Simulation summary

calcium lithium phosphide (CaLiP) (P63/mmc) was studied in DD-RSH-CAM, where its calculated band gap equals 1.87 eV. Within mBEEF, the Pd-Ni-Au compound Pd9Ni2Au (P4/mmm) (at 3 GPa) is found to have a calculated band gap of 0.00 eV. Within optPBE-vdW, As3Ga6InN4 (R3m) (-1% biaxial strain in the (0001) plane) is found to have a calculated band gap of 0.00 eV. the Mg-Ag-Al compound Mg2AgAl (P63/mmc) (on the lattice of Mg2CuAl) was studied in AM05, where its calculated band gap equals 0.00 eV.